Simulation summary

1. the transition state of the gas-phase silylation YCp3 + SiH4 → Y(SiH3)Cp2 + CpH, singlet path: ωB97X-D3(BJ) Y···C separation in the bond undergoing cleavage 2.74 angstrom, MBO of the breaking Y–C bond 0.94, H···Si separation in the bond undergoing cleavage 2.00 angstrom, MBO of the breaking H–Si bond 0.29, forming Y–Si bond length 2.91 angstrom, Mayer bond order of the forming Y-Si bond 0.57